Calculated properties

When layered La-doped Pca2₁ HfO2, La on 6.25% of cation sites filling adjacent cation planes ⊥ b in turn, with compensating vacancies on 1.56% of O sites (no applied stress, Hf30La2O63 supercell, polarization reversed uniformly by way of the tetragonal phase) is calculated with HSE06 on r2SCAN+rVV10 geometries (remark: the tetragonal structure is distorted), the calculated band-gap energy (at the transition state) is 5.54 eV.
When one Zr atom on a free-standing 1H-MoTe2 sheet with an O impurity on one Te site of the upper surface is calculated with HSE06+rVV10 on r2SCAN+rVV10 geometries (remark: the same calculation in r2SCAN+rVV10 missed its lab check), the transition-state energy for penetration relative to the free atom is -2.46 eV and the saddle-point energy for permeation through the sheet, relative to an adatom on the pristine sheet is 0.12 eV.
When an O atom (bonded to 1 Ga and 3 Zn at 1.88 to 2.08 Å) (the lower in coupling of 2 such) in amorphous ternary oxide containing gallium and zinc in a mole ratio of 1 to 5 (defect-free, melt-quenched sample 5) is calculated with r2SCAN (remark: such values missed their lab check; a learned potential made the glass), the C_Q(¹⁷O) is -2.40 MHz and the asymmetry parameter of the nuclear quadrupole interaction is 0.27.
When *CH3CHCH → *CH3CCH + *H on Mo5Si3(110) (Si-terminated) is calculated with harmonic transition-state theory on rev-vdW-DF2 (remark: this method missed its lab check on barriers), the log₁₀ of the forward rate constant k_f (s⁻¹) at 200 °C is 7.5, the log₁₀ of the forward rate constant k_f (s⁻¹) at 300 °C is 8.4, the log₁₀ of the forward rate constant k_f (s⁻¹) at 400 °C is 9.0 and the log10 of the reverse rate constant in s⁻¹ at 300 °C, per site at unit coverages is 4.3.
We ran LAK on r2SCAN geometries on a Ga atom (bonded to 4 O; 3.75 Å from the defect) at an O vacancy holding one H (charge -1; as H on metal; the missing O was bonded to 2 In and 1 Ga; nearest metals Ga at 1.9 Å, In at 2.3 Å, In at 2.3 Å, In at 3.3 Å and In at 3.5 Å) in amorphous mixed oxide of indium, gallium and zinc in the atomic proportions 3:2:1 (remark: such values missed their lab check; a learned potential made the glass; it may ionize in a larger cell; metals trap two of the electrons, and in HSE06 such forms are almost never as stable as charge +1) and found that its ⁷¹Ga C_Q is 8.0 MHz.
We ran r2SCAN+rVV10 on one Ca atom on free-standing monolayer 1T-TiS2 with two S vacancies, one in each face and as close as they can be (where it lands, in a periodic sheet of 46 atoms) and found that its work function Φ from the vacuum level on the atom's side is 4.51 eV.
When Cr(La) in A-La2O3 (charge -2, spin 5/2, about C1 symmetry, nucleus: O with 4 La at 2.33 to 2.65 Å, 2.89 Å from the atom with the most spin) is calculated with HSE06 (remark: this charge is never the stable one; the ground state is unsure), the local p-channel spin population (PAW-sphere projection) is 0.022 electrons.
We ran rev-vdW-DF2//r2SCAN+rVV10 on the reaction NH3(g) → N(surface) + 3/2 H2(g) on initially bare Ag(111), after adsorbing 3.5 N per nm² (0.86 nm² cell) (remark: r2SCAN+rVV10 missed its lab check; a rebuilt layer, which a real surface needn't reach) and found that its cumulative average reaction energy up to this coverage, starting from zero is 3.57 eV.
When diffusion of the pair of substitutional Cl and a vacancy on Ti sites in bulk C54 TiSi2 is calculated with r2SCAN (remark: not checked against measurements; the defect's lowest form includes an antisite, and might come apart; a path might leave an antisite behind), the energy barrier for migration is 3.66 eV.
We ran rev-vdW-DF2 on the sublimation 1/2 Hf2(acac)2(OiPr)6(s) → HfC14H28O5(g) (molecular crystal, space group P-1, 1 formula unit per primitive cell, hypothetical packing copied from the Zr analogue) (remark: this method missed its lab check on differences between like compounds) and found that its ΔZPVE (solid → vapor) is -5.2 kJ/mol.
When the recoil ejection of Si from the surface of α-cristobalite SiO2(101) with 4.9 F per nm², then modified (O replaced by 2 F: 0.6 per nm²) (kick along the outward normal to the Si atom and not to its ligands, which has 2 Si-O and 2 Si-F bonds to the surface or its ligands and lies 1.00 Å below the highest atom, 1.63 nm² cell at 0 K) is calculated with r2SCAN molecular dynamics (remark: not checked against measurements; it's so stretched that it may come apart), the estimated outward kinetic energy E_k retained by SiF2 after ejection by a recoil of 25.9 eV is 6.21 eV and the estimated outward kinetic energy E_k retained by SiF after ejection by a recoil of 32.47 eV is 8.06 eV.
We ran DD-RSH-CAM on Au(Hf) in hafnon (HfSiO4) (remark: spin-orbit coupling matters here, and is left out; less sure for a partly filled d or f shell; the carriers may be the host's own; a charge may not be stable) and found that its trap level E_t − E_v (+3/+2) is 0.86 eV, its trap depth E_c − E_t (+3/+2) is 8.03 eV, its trap level E_t − E_v (+2/0) is 1.74 eV and its trap depth E_c − E_t (+2/0) is 7.15 eV.